Calculated properties

[r²SCAN] Au4 Nb1 Ta1 (Cmmm, no. 65): volume-normalized absorption cross section of a small nanosphere in water (400–700 nm) = 22 μm²/μm³, volume-normalized absorption cross section of a small nanosphere in water (700–1350 nm) = 3.9 μm²/μm³
[r²SCAN+rVV10 shifted to the HSE06 gap] Br4 Fr2 Yb1 (I4/mmm, no. 139): n⊥c (λ = 589 nm) = 1.74, c-axis refractive index at 589 nm = 1.72